Computed values

| formula | system | functional | remark | result |
|---|---|---|---|---|
| amorphous InGaZnO4 with 6.9 OH/nm² | bis(ethylcyclopentadienyl)ruthenium adsorbed, 1.16 nm² periodic slab model | transition-state theory on rev-vdW-DF2//r2SCAN+rVV10 | not checked against measurements; crowded by its periodic images; one patch of a glass that a learned potential made; the slab has a lower form | Arrhenius activation energy of molecular desorption (250 °C) 0.96 eV; log10 of the rate constant of molecular desorption in s⁻¹ (150 °C) 6.4; log10 of the rate constant of molecular desorption in s⁻¹ (250 °C) 8.6; log10 of the rate constant of molecular desorption in s⁻¹ (350 °C) 10.1; log10 of the rate constant of molecular desorption in s⁻¹ (450 °C) 11.2 |
| pristine RuAl (110) facet | P atom (in HP; bonded to H, and to 2 Ru of the surface) of reacted PH3 (split into HP (on Ru) and 2 × H (on Ru)), adsorption density 1.00 nm⁻² | PBEsol ΔSCF on r2SCAN+rVV10 geometries | its lab check passed, but had no case like this; other products may be lower | core-level P 2p3/2 binding energy (from the Fermi level, calibrated to one measured line) 129.17 eV |
| O2 adsorbed on bare α-Al2O3(0001) | coverage 0.73 per nm², intact | r2SCAN+rVV10 | - | shortest bond from adsorbate O to surface Al 2.15 Å; largest change in O-O bond length on adsorption 0.003 Å |
| single hydrogen atom substituted into the rhodium lattice 2.2 Å beneath the (111) face | H sits at the side of the vacancy, whose formation is included | rev-vdW-DF2 | - | height of H above the clean surface's top atoms -1.00 Å; displacement of H from the lattice site 1.15 Å; distance from H to the nearest Rh 1.81 Å; Bader charge of H -0.04 e; largest displacement of a host atom 0.08 Å |
| O vacancy near the interface of SiO2 on the polar faces of 4H-SiC | 0.9 Å into the amorphous SiO2 from interface 1, the Si face, (0001), of 4H-SiC against SiO2, total charge 0, reaction: Si-Si + H2O → Si-OH + H-Si | HISS | one path at one site in one model; the bonds that change differ from those named; an end point may not be fully relaxed; not checked against measurements | reaction energy (final less initial state) -0.48 eV |
| amorphous SiO2 with 4.1 OH/nm² | tetrakis(ethylmethylamido)hafnium adsorbed, 1.45 nm² periodic slab model | r2SCAN+rVV10 | one patch of a glass that a learned potential made; the slab has a lower form | change in the cell's dipole moment on adsorption (positive if its positive end points outward) 0.72 e Å; zero-point correction to the adsorption energy 0.09 eV; harmonic entropy of adsorption (250 °C, 1 bar) -269 J/(mol K) |
| TiN(100) (clean surface) | reaction MoCl5 → MoCl4* + Cl* at a full inhibitor layer of ethanol (bound by EtOH → C2H5O* + ½ H2; 6.7 per nm²), 1.78 nm² periodic slab model | r2SCAN+rVV10 | an unconfirmed saddle | Bader charge of the reacting Ti atom at the transition state 1.96 e; Bader charge of the reacting Mo atom at the transition state 1.76 e; Bader charge of the reacting Cl atom at the transition state -0.67 e |
| Si(100)-(2×1) passivated with one H per dimer atom (two per dimer) | etch step (*Si)2SiF2 + HF(g) + NH3(g) → (*Si)SiF3 + *SiH + NH3(g) (HF breaking the Si-Si back bond, with NH3 as the proton's relay; once the site has reacted with 1 HF), in-plane supercell area: 1.18 nm2 | r2SCAN+rVV10 | this method missed its lab check on barriers | activation barrier (from the adsorbed state) 0.55 eV; transition-state energy (relative to the separated reactants) -0.49 eV; reverse barrier (from the adsorbed products) 1.04 eV |
| Cu(111) without adsorbates | one impact of a neutral 25 eV H atom, normally incident on a substrate at 0 K, aimed 0.1 Å off the outermost copper atom, along a line 0.10 Å from top-layer copper and 1.36 Å from copper 2.1 Å beneath the top, depths from the outermost substrate atom, negative on the vacuum side | r2SCAN molecular dynamics | the pseudopotentials make the closest collision's repulsion too high; one trajectory, not a mean; leaves out the loss to the electrons, which may be larger | distance from the projectile to its nearest atom (at 0.1 fs) 2.81 Å; distance from the projectile to its nearest atom (at 1 fs) 2.18 Å; distance from the projectile to its nearest atom (at 1.9 fs) 1.55 Å; distance from the projectile to its nearest atom (at 2.8 fs) 0.93 Å; distance from the projectile to its nearest atom (at 3.4 fs) 0.68 Å; distance from the projectile to its nearest atom (at 4.4 fs) 1.10 Å |
| single S interstitial in the interior of a freestanding, 4% biaxially tensile-strained 2H-MoS2 monolayer | - | r2SCAN+rVV10 | - | most stable charge with Fermi level in mid gap 0.00 e |
| elementary step *EtCp → *cyclo[C(CHCH3)CHCHCHCH] + *H over Mo(110) | - | optB88-vdW//rev-vdW-DF2 | the same calculation in rev-vdW-DF2 missed its lab check | activation barrier from the adsorbed reactant 0.17 eV |
| amorphous oxide with a metal composition of In:Ga:Zn = 1:3:6 | O atom (neighbours Ga at 1.92 Å (which has 4 O), Zn at 1.99 Å (4 O), Zn at 2.01 Å (4 O), Zn at 2.07 Å (4 O); 2.55 Å from the defect) at an O vacancy (charge +2; the missing O was bonded to 4 Zn; nearest metals Zn at 2.2 Å, Zn at 2.3 Å, Zn at 2.5 Å, Zn at 2.6 Å and Zn at 2.7 Å) | r²SCAN | such values missed their lab check; a learned potential made the glass | quadrupole coupling C_Q of ¹⁷O 2.75 MHz; field-gradient asymmetry η 0.39 |